{"formula": "second intermediate in the aqueous cleavage of the Al-O bond of [Al(OH)3-OSi(OH)3]⁻ (a cluster model of a silicate of Al) by H2O2 (keeping its O-O bond)", "case": "3 further explicit waters, etchant at 1 mol/L, a path on which the metal first binds the new group; at this point: with the bond whole and a new group other than water on the metal", "xc": "ωB97M-V/SMD//B3LYP-D4", "Al(central)–O(leaving) Wiberg index": 0.27, "IAO-derived charge of the aluminum center [e]": 1.46, "leaving-oxygen IAO charge [e]": -0.86}
{"formula": "P substituting for Ni at the Σ5 (210)[001] symmetric tilt grain boundary in NiAl with the CsCl structure", "case": "0.73 nm² per solute atom", "xc": "r²SCAN", "remark": "not checked against measurements; the host has moments that may be an artifact", "solute-induced change in the work of separation per solute atom in the Rice-Wang model, lowest-energy site on either fracture surface (negative = embrittling) [eV]": -2.24, "ΔW_sep (solute at its lowest-energy fracture-surface site) [J m-2]": -0.49, "energy to transfer the solute from a substitutional site in bulk NiAl to its most stable site on either fracture surface [eV]": -3.73}
{"formula": "3C-silicon carbide", "case": "vacancy–H defect pair (V_C–Hᵢ), 3C polytype, charge 0, spin 1/2, about C2v symmetry, nucleus: Si with 1 H at 1.63 Å and 3 C at 1.87 to 1.89 Å, with the most spin, mean of 2 alike", "xc": "DD-PBE0 on HSE06 geometries", "remark": "the isotropic part lacks core polarization", "²⁹Si isotropic hyperfine coupling constant [MHz]": -262, "b(²⁹Si) (A∥ = a + 2b) [MHz]": -34.8}
{"formula": "Re solute atom in the [001]-tilt Σ5 (310) symmetric grain boundary of bcc Mo", "case": "0.78 nm² per solute atom", "xc": "RPBE", "remark": "only its sign in r2SCAN was checked against measurements", "solute-induced change in the work of separation per solute atom in the Rice-Wang model, lowest-energy site on either fracture surface (negative = embrittling) [eV]": 0.17}
{"formula": "Cl-capped (001) face of silicon with 2×1 periodicity", "case": "band of the Ge-Cl stretch of Cl bonded to Ge (one mode per cell) at the reacting site before the step H(g) + Cl* → HCl(g) (at a surface Ge atom next to Ge), supercell cross-section 2.4 nm²", "xc": "r2SCAN+rVV10", "remark": "not checked against measurements; this method's intensities are noisy on Si and Ge, and weak ones by twofold or more", "infrared band strength per cell for out-of-plane polarisation [km/mol]": 8.8}
{"formula": "gas-phase ion-pair formation e⁻ + InCl(NMe3) → In(NMe3)⁺ + Cl⁻ + e⁻", "xc": "ωB97M-V//ωB97X-D3(BJ)", "remark": "not checked against measurements", "thermodynamic threshold energy at 0 K [eV]": 5.78}
{"formula": "AlH₂(N(CH₃)₃)(a) → AlH(N(CH₃)₃)(a) + H(a) on iridium(111)", "xc": "harmonic transition-state theory on rev-vdW-DF2", "remark": "this method missed its lab check on barriers; a bond is so stretched that an adsorbate may be little more than its pieces", "log10 of the reverse rate coefficient in s⁻¹ per surface site at 300 °C, for unit coverages of the reacting species": 12.1}
{"formula": "bare rutile SnO2(110)", "case": "ordered monolayer of the thiol C12H26S (R-SH → RS* + H*, R = dodecyl, H* on a surface anion), 4.66 molecules per nm², 2 per cell", "xc": "BEEF-vdW on rev-vdW-DF2 geometries", "remark": "not checked against measurements; sensitive to the slab's thickness; the slab's gap closes, so charge may pass between its sides", "ΔE_rxn per molecule (vs uncoated surface + gas, negative if favourable) [eV]": -1.48}
{"formula": "gaseous WF2Cl3⁻", "case": "triplet, anion of: trichlorodifluorotungsten", "xc": "ωB97X-D3(BJ)", "lowest Hirshfeld atomic spin density among the Cl atoms": 0.07, "maximum Hirshfeld spin population on a single Cl atom": 0.11}
{"formula": "elementary step SiFCH₃* → CH₃* + SiF* over the Si termination of C49-TiSi₂(021) indexed with a < c < b", "xc": "RPBE//rev-vdW-DF2", "remark": "not checked against measurements", "reaction energy E_rxn, non-interacting separate adsorbates [eV]": -0.23}
{"formula": "SiHBr* dissociation to SiH* + Br* at the (110) surface of tungsten", "xc": "r2SCAN+rVV10//rev-vdW-DF2", "remark": "the same calculation in rev-vdW-DF2 missed its lab check", "Ea from the adsorbed reactant [eV]": 0.40}
{"formula": "bare amorphous InGaZnO4", "case": "reaction H2 → H* + H* (dissociative adsorption), 1.16 nm² cell", "xc": "r2SCAN+rVV10", "remark": "one patch of a glass that a learned potential made", "TS bond length of the new H-O bond [Å]": 1.45, "TS bond length of the new H-Zn bond [Å]": 1.78, "H-H distance at the transition state (a bond that the reaction breaks) [Å]": 0.90, "lower limit for the imaginary reaction-coordinate frequency of the activated complex [cm⁻¹]": 522}
{"formula": "amorphous Al2O3 with 7.2 OH per nm²", "case": "reaction [C6H5N]H* + Ru(EtCp)2 → [C6H5N]Ru(EtCp)* + EtCpH (Ru(EtCp)2 = bis(ethylcyclopentadienyl)ruthenium) at a full inhibitor layer of aniline (bound by aniline + OH* → C6H6N* + H2O; 4.5 per nm²), less one molecule per cell,, 1.11 nm² cell", "xc": "HSE06-D3(BJ)//r2SCAN+rVV10", "remark": "not checked against measurements; a higher saddle may lie on the way; crowded by its periodic images; one patch of a glass that a learned potential made; the slab has a lower form", "energy barrier with respect to the adsorbed state [eV]": 4.21}
{"formula": "Si₃N₄ (silicon nitride)", "case": "Si primary knock-on atom (PKA), β-Si₃N₄ lattice, 182 atoms, T = 0 K, one run, 56.3 eV primary knock-on atom with 4 bonds to N, launched along [-0.23 -0.31 0.54 1] at 41° to the vector to a bonded neighbour, aimed to miss the N atom 3.8 Å ahead by 0.8 Å", "xc": "HSE06 on r2SCAN geometries", "remark": "not checked against measurements", "trajectory's peak potential energy above that of the defect-free crystal [eV]": 41.87}
{"formula": "Si(001) surface with a 2×1 surface unit cell and Cl termination", "case": "reaction P(SiH3)3(g) + Cl* → P(SiH3)2* + SiH3Cl(g) (exchange with a surface group; the two bonds swap partners) at a surface Ge atom next to Ge, periodic surface cell, 2.36 nm²", "xc": "rev-vdW-DF2//r2SCAN+rVV10", "remark": "not checked against measurements", "activation energy with respect to the adsorbed reactant [eV]": 0.91, "energy of the transition state above the separated reactants [eV]": 0.59, "energy barrier of the reverse surface reaction, from adsorbed products [eV]": 0.54}
{"formula": "CuAu-type In₀.₅Ga₀.₅As", "case": "Beᵢ migration, an ordered alloy, path: the lowest for long-range travel within one plane, charge +2", "xc": "HSE06", "remark": "a rival form or path lies close; not checked against measurements", "activation volume for migration (positive when the barrier increases with pressure) [Å^3]": 1.1, "rate of change of the diffusion barrier with equibiaxial tensile strain in the (001) plane [meV/%]": -9, "lower limit over orientations of the change in hopping barrier per unit tensile strain, uniaxially stressed along [100] of the tetragonal cell [meV/%]": -19, "max. dE_m/dε over orientations (uniaxial stress ∥ [100], tetragonal cell, tensile ε > 0) [meV/%]": 10}
{"formula": "gas-phase reaction BH2Me → BHMe + H", "xc": "CCSD(T)//PBE0-D3(BJ)", "remark": "not checked against measurements", "bond-breaking enthalpy at 298 K [kJ mol⁻¹]": 435.3}
{"formula": "bare Ru(0001)", "case": "reaction Ru(EtCp)(dmpd) → C14H19Ru* + H* (by C-H scission; Ru(EtCp)(dmpd) = (2,4-dimethylpentadienyl)(ethylcyclopentadienyl)ruthenium) at a full inhibitor layer of butanethiol (bound by BuSH → C4H9S* + ½ H2; 5.7 per nm²), less one molecule per cell,, 1.57 nm² cell, gas at 10 Pa", "xc": "transition-state theory on optB88-vdW//r2SCAN+rVV10", "remark": "not checked against measurements; a higher saddle may lie on the way; assumes that the H is carried off; with estimated vibrations", "base-10 logarithm of the per-site net rate in s⁻¹ at 150 °C, assuming no competing reactions": -22.0, "base-10 logarithm of the per-site net rate in s⁻¹ at 250 °C, assuming no competing reactions": -18.0, "base-10 logarithm of the per-site net rate in s⁻¹ at 350 °C, assuming no competing reactions": -15.3}
{"formula": "ZnCl₂ + HCOOH → Zn(HCOO)Cl + HCl (gas-phase protonolysis)", "xc": "r2SCAN-D4//ωB97X-D3(BJ)", "remark": "the same calculation in ωB97M-V missed its lab check on activation energies; the saddle lies below the separated products", "H(TS) − H(separated reactants) at 298 K on the singlet (S = 0) surface [kJ mol⁻¹]": -2.1}
{"formula": "pseudomorphic Pb on monolayer MoS2", "xc": "r2SCAN+rVV10", "film strain from lattice mismatch, own FCC (111) reference (+ = tensile, − = compressive) [%]": -9.4}
{"formula": "MgO (magnesia)", "case": "B substituting for O (B_O), each chemical potential set to the energy per atom of the pure element", "xc": "HSE06", "remark": "an unsure finite-size correction; not checked against measurements", "formation energy at the VBM for charge state +5 [eV]": -2.19}
{"formula": "oxidative addition CuCl(g) + HI(g) → CuHClI(g)", "xc": "transition-state theory with Eckart tunneling on ωB97M-V//ωB97X-D3(BJ)", "remark": "this method missed its lab check on rates; needs a change of spin, so may be far slower; may be far slower at low pressure; a path in another spin may be far faster", "log_10 Pr (reaction probability per collision, triplet path, HPL, 100 °C)": -34.8, "log_10 Pr (reaction probability per collision, triplet path, HPL, 200 °C)": -27.8, "log_10 Pr (reaction probability per collision, triplet path, HPL, 300 °C)": -23.2, "log_10 Pr (reaction probability per collision, triplet path, HPL, 400 °C)": -20.0}
{"formula": "gaseous BiH2I", "xc": "PBE0-D3(BJ)", "central-atom-to-ligand Bi-H distance [Å]": 1.789, "central-atom-to-ligand Bi-I distance [Å]": 2.806, "q(Bi) of the central atom, IAO [e]": 0.45, "QTAIM atomic charge q(Bi) at the central atom [e]": 0.93}
{"formula": "pseudomorphic osmium on the bare (100) face of cubic-phase TaN", "case": "1 monolayer", "xc": "r2SCAN+rVV10", "remark": "depends on the slab's thickness, as the crystal is unstable; includes a change of the substrate itself; a soft, vacancy-free slab, unlike the real crystal; the slab's layers can slide, which moves energies by 0.2 eV", "electronic work function (EWF) [eV]": 4.45, "shortest distance between the first layer and substrate N atoms [Å]": 2.03, "Bader charge q per atom, first atomic layer [e]": -0.37, "layer-resolved Hirshfeld spin moment per atom of the top layer, absolute value [Bohr magnetons]": 0.00, "d-band center of the top layer relative to the Fermi level [eV]": -1.13}